First-principles data

According to LDA, a bilayer of MoSiGeN4 (N-Si-N-Mo-N-Ge-N from the bottom) sliding from AbBcBbA BaAcAaB to AbBcBbA CbBaBbC stacking (sites lettered from the bottom, anions in capitals) (remark: not checked against measurements; the LDA lacks long-range dispersion) has an interlayer binding energy (in AbBcBbA BaAcAaB stacking) of 12.63 meV/Å².
According to r2SCAN+rVV10, Pca2₁ ZrO₂ with 12.5% Pr on cation sites, compensated by vacancies on 3.12% of O sites (stress-free, Zr₂₈Pr₄O₆₂ SQS supercell, one configuration) (remark: the polar phase is strongly distorted) has a one third of the trace of the static dielectric tensor at fixed strain of 29.9, a static k value along the long a-axis at fixed strain of 23.3, a low-frequency dielectric constant along [010], clamped cell of 30.5 and a static dielectric constant along the polar c axis at fixed strain of 35.9.